DFT results

KNaPrNbO5(001) surface [P4/nmm], top layer a half-occupied layer of K, then O
functional: r2SCAN
remark: 4f levels left out
empty surface states below conduction bottom: 0.26 eV
tensile surface stress averaged over directions: 0.0 N/m

GeNb2Te4 [P21/c], Sb(Te) defect, crystallographic site 4e at (0.06, 0.01, 0.38), synthesis conditions most favoring the defect
functional: r²SCAN+rVV10 with HSE06 band edges
formation energy with Fermi level at valence band top (charge 0): 0.58 eV
formation energy with Fermi level at valence band top (charge -1): 0.61 eV

guanajuatite (bismuth selenide)
functional: r²SCAN+rVV10 with HSE06 band edges
p type limit above valence band: 0.27 eV
n type limit below conduction band: 0.08 eV

FeNi7(110) surface [Fm-3m], top layer FeNi3, then 4 Ni
functional: r2SCAN
work function: 4.15 eV

palladium sulfate(110) surface [C2/c], top layer a half-occupied layer of Pd, then 2 O
functional: r2SCAN
surface energy: 0.40 J/m²

half-Heusler TiPtGe [F-43m], C on Ge's site
functional: HSE06
remark: further charges may be stable
transition level above valence band (+2/0): 0.02 eV
transition level below conduction band (+2/0): 1.61 eV
transition level above valence band (0/-3): 1.21 eV
transition level below conduction band (0/-3): 0.42 eV
transition level above valence band (-3/-4): 1.25 eV
transition level below conduction band (-3/-4): 0.37 eV

Sr0.167Ba1.833Ti6O13 [C2/m], random alloy
functional: r²SCAN+U
volume: 12.8 Å³ per atom

CsAu3Se2(0001) surface [P-3m1], top layer a half-occupied layer of Cs, then Se
functional: r²SCAN+rVV10
outer atoms move out from slab middle (Cs): -0.42 Å

La4Si2O7Se3 [I41/amd], Se(Si) defect, growth conditions giving the lowest defect formation energy
functional: r²SCAN with HSE06 band edges
formation energy with Fermi level at valence band top (charge +2): 6.04 eV
formation energy with Fermi level at valence band top (charge 0): 5.26 eV
formation energy with Fermi level at valence band top (charge -1): 6.71 eV
formation energy with Fermi level at valence band top (charge -2): 7.58 eV
formation energy with Fermi level at valence band top (charge -3): 9.67 eV
formation energy with Fermi level at valence band top (charge -4): 11.45 eV

defect chalcopyrite zinc thiogallate, Cr(Zn) defect
functional: r²SCAN with HSE06 band edges
zero phonon line (electron capture at charge +1): 2.25 eV
relaxation energy (electron capture at charge +1): 0.40 eV
mean phonon energy (electron capture at charge +1): 36 meV
lower bound on the Huang Rhys factor (electron capture at charge +1): 11.0
classical barrier to nonradiative capture (electron capture at charge +1): 2.15 eV
emission peak if radiative (electron capture at charge +1): 1.85 eV

CaZnSbF [P4/nmm], (102) surface, ending in ZnF over Sb
functional: r2SCAN
filled surface states above valence top: 0.37 eV
tensile surface stress averaged over directions: 0.9 N/m

C16H20Cl2FeMnN6O2(01-2) surface [P-1], top layer HN, then a half-occupied layer of H, CH and C3H
functional: r²SCAN+rVV10
filled surface states above valence top: 0.14 eV
tensile surface stress averaged over directions: 0.1 N/m

La5P4Se(011) surface [Immm], top layer a half-occupied layer of Se, then La
functional: r²SCAN+rVV10
outer atoms move out from slab middle (Se): 0.06 Å

ZnV0.5Al1.5O4 [I41/amd], random solid solution
functional: r²SCAN+U
formation energy: -2.81 eV per atom

pre-perovskite lead titanate(110) surface, top layer Pb, then O, from the bulk band edges
functional: HSE06
electron affinity: 2.05 eV

MgCd4S5 [I-4], Li on Cd's site
functional: r²SCAN+rVV10 with HSE06 band edges
transition level above valence band (+1/0): 0.40 eV
transition level below conduction band (+1/0): 2.18 eV
transition level above valence band (0/-1): 0.49 eV
transition level below conduction band (0/-1): 2.10 eV

Zr(C2O4)(OH)2 [C2/c], (11-1) surface, ending in H over O
functional: r2SCAN
surface energy: 0.37 J/m²

karrooite (magnesium dititanate), (001) slab, top layer a half-occupied layer of MgO, then O, from the bulk band edges
functional: r2SCAN
electron affinity: 3.08 eV

V2Te2O9 [P21/c], interstitial V, in the growth that favours it most
functional: r²SCAN with HSE06 band edges
remark: further charges may be stable
formation energy with Fermi level in mid gap: 0.46 eV

Tl2GeSe3 [P-1], Se(Ge) defect
functional: r²SCAN+rVV10 with HSE06 band edges
unpaired electrons (charge +2): 0.00
unpaired electrons (charge 0): 0.00
unpaired electrons (charge -1): 1
unpaired electrons (charge -2): 0.00

alpha-alumina, Ti(Al)-Si(Al) complex
functional: PBE0
remark: some electrons of Si_Al(-3) may be the host's own
binding energy (positive if they attract) (Si_Al(-3) + Ti_Al(-1) → Si_Al–Ti_Al(-4)): -0.26 eV

LiMn2O4 [C2/m], (100) surface, ending in Li over 2 O, from the bulk band edges
functional: r²SCAN+U
electron affinity: 3.99 eV

DyPdBi [F-43m], interstitial H
functional: r²SCAN with HSE06 band edges
remark: 4f levels left out
transition level above valence band (0/-1): 0.01 eV
transition level below conduction band (0/-1): 0.23 eV

CuNb3O8(001) surface [P21/c], top layer O, then O
functional: r2SCAN
outer atoms move out from slab middle (O): 0.09 Å

Sr7Zr(BO3)6 [R-3], Be(B) defect
functional: r²SCAN with HSE06 band edges
unpaired electrons (charge +1): 0.00
unpaired electrons (charge 0): 1
unpaired electrons (charge -1): 0.00

SrRhPt(011) surface [Imma], top layer Pt, then Sr and, on the other side, top layer Sr, then Rh2Pt
functional: r2SCAN
mean surface energy: 1.31 J/m²
mean tensile surface stress averaged over directions: 2.5 N/m

Rb6InP3S14 [C2/c], As(S) defect, 8f position, fractional coordinates 0.13, 0.39, 0.24, synthesis conditions most favouring the defect
functional: r²SCAN+rVV10 with HSE06 band edges
formation energy with Fermi level in mid gap: 0.85 eV

Ba3SrCa2Te6 [C2/m], (11-2) surface, ending in Ba3SrCa2Te6 over Ba3SrCa2Te6
functional: r²SCAN+rVV10
outer atoms move out from slab middle (Ca): -0.23 Å
outer atoms move out from slab middle (Ba): 0.01 Å
outer atoms move out from slab middle (Sr): -0.07 Å

CrB-type manganese monoboride, dilute-limit S incorporation
functional: r2SCAN
remark: it replaces B
heat of solution at saturation: 3.82 eV
change of volume: 8.1 Å³ per solute atom

KCa4(BO3)3 [Ama2], small electron polaron
functional: r2SCAN
trapping energy: 0.70 eV
level below conduction band: 2.87 eV
distortion energy: 2.17 eV

Dy-123 (DyBCO), (001) slab, top layer Ba, then O
functional: r2SCAN
work function: 1.91 eV

NiPdP(11-21) surface [P-62m], top layer 2 P, then 2 Pd
functional: r2SCAN
work function: 4.98 eV